First-principles data

## cubic ZrRh7 (space group Fm-3m, No. 225)
r2SCAN meta-GGA results
C_abs/V of a small sphere in water (400–700 nm): 11 μm²/μm³
C_abs/V of a small sphere in water (700–1350 nm): 1.9 μm²/μm³

## tetragonal Mg14MnFeO16 (space group P4/mmm, No. 123)
r2SCAN+U results
mean Bader atomic volume of magnesium: 4.5 Å³
mean Bader atomic volume of manganese: 9.0 Å³
mean Bader atomic volume of iron: 9.0 Å³
mean Bader atomic volume of oxygen: 13.9 Å³

## monoclinic Mo2Rh5Pt5 (space group C2/m, No. 12)
r2SCAN meta-GGA results
unscreened Drude ħω_p: 3.42 eV
unscreened plasma energy (minimum over polarisation directions): 3.24 eV
Q_LSP (−ε′/ε″) at 633 nm: 0.43
solar energy absorption of an opaque layer: 25 %
T_lum (film thickness 10 nm): 7 %
width of the hyperbolic region: 0.00 eV

## monoclinic Na2Sc2PaSe6 (space group C2/m, No. 12)
r2SCAN+rVV10 results
hole effective mass at 6 degrees from the crystallographic a direction: 26 mₑ

## La2C3 (space group I-43d)
r2SCAN meta-GGA results
C_abs/V of a small sphere in water (400–700 nm): 33 μm²/μm³
C_abs/V of a small sphere in water (700–1350 nm): 8.3 μm²/μm³

## tetragonal Mg6ZnCoO8 (space group P4/mmm, No. 123)
r2SCAN meta-GGA results
site-averaged Co spin moment (incl. induced contributions): 2.9 μ_B

## BaSr2Pd2 (space group Cmc21)
r2SCAN+rVV10 results
smallest palladium–palladium separation d_min: 2.87 Å
NN Sr–Pd separation: 3.08 Å
NN Ba–Pd separation: 3.14 Å

## tetragonal Al2CS (space group I-42d, No. 122)
r2SCAN meta-GGA results
rate of change of the band gap with pressure: -9.2 meV/GPa
calculated volume deformation potential of the band gap aV: 1.12 eV
calculated slope of the minimum direct gap vs. ln(V/V0): 1.12 eV
bulk modulus B: 121 GPa

## cubic InAlSn (space group F-43m, No. 216)
r2SCAN meta-GGA results
ε2^inter(3 eV): 14
ε2^inter(5 eV): 2.9

## orthorhombic CsRbSe3 (space group Cmc2_1, No. 36)
r2SCAN+rVV10 results
bulk modulus B: 17 GPa

## monoclinic Th3Bi2N2 (space group C2/m, No. 12)
r2SCAN+rVV10 results
Fermi-level DOS projected onto Th 6d orbitals (per eV per Th atom): 0.024
Fermi-level DOS projected onto Th 5f orbitals (per eV per Th atom): 0.012
Fermi-level DOS projected onto Bi 6s orbitals (per eV per Bi atom): 0.00
Fermi-level DOS projected onto Bi 6p orbitals (per eV per Bi atom): 0.033
Fermi-level DOS projected onto N 2p orbitals (per eV per N atom): 0.001

## monoclinic V4W2Zn3C3 (space group C2/c, No. 15)
r2SCAN meta-GGA results
calculated bandgap: 0.00 eV